DFT results

[r²SCAN] amorphous InGaZnO₄ generated with a cooling rate of 270 K/ps, O atom (bonded to 1 In, 1 Ga and 2 Zn; 3.10 Å from the defect) at interstitial H (charge -1; as H on metal; nearest metals Zn at 1.7 Å, In at 2.0 Å, Zn at 2.1 Å, Ga at 2.7 Å and Ga at 3.4 Å) (remark: not checked against measurements; a learned potential made the glass; usually not the lowest form at this charge; without the cell's charged background, about 0.2 eV higher per unit of positive charge; with the core hole its sign may differ): initial-state O 1s binding-energy shift (relative to its element's mean in the defect-free film) = 0.65 eV, initial-state O 1s binding-energy shift (relative to the same atom without the defect) = 0.07 eV